Simulation summary

When hexagonal SnGa2Ir3 (P6_3/mmc) is calculated with a learned potential, on a structure that the potential relaxed and DFT didn't, the volume by a learned potential, on a structure that it relaxed and DFT didn't is 15.58 Å³ per atom, the formation energy by a learned potential, on a structure that it relaxed and DFT didn't is -0.334 eV per atom and the energy above rivals by a learned potential, on a structure that it relaxed and DFT didn't is 71 meV per atom. When AgRh2Ir3As6Se6 (P3) is calculated with a learned potential, on a structure that the potential relaxed and DFT didn't, the volume by a learned potential, on a structure that it relaxed and DFT didn't is 17.86 Å³ per atom, the formation energy by a learned potential, on a structure that it relaxed and DFT didn't is -0.487 eV per atom and the energy above rivals by a learned potential, on a structure that it relaxed and DFT didn't is 89 meV per atom. When monoclinic AlLiKF5 (C2/c) is calculated with a learned potential, on a structure that the potential relaxed and DFT didn't, the volume by a learned potential, on a structure that it relaxed and DFT didn't is 12.18 Å³ per atom, the formation energy by a learned potential, on a structure that it relaxed and DFT didn't is -3.564 eV per atom and the energy above rivals by a learned potential, on a structure that it relaxed and DFT didn't is 31 meV per atom. We ran a learned potential, on a structure that the potential relaxed and DFT didn't on hexagonal Re3CsTe3 (P6_3/m) and found that its volume by a learned potential, on a structure that it relaxed and DFT didn't is 27.58 Å³ per atom, its formation energy by a learned potential, on a structure that it relaxed and DFT didn't is -0.138 eV per atom and its energy above rivals by a learned potential, on a structure that it relaxed and DFT didn't is 255 meV per atom.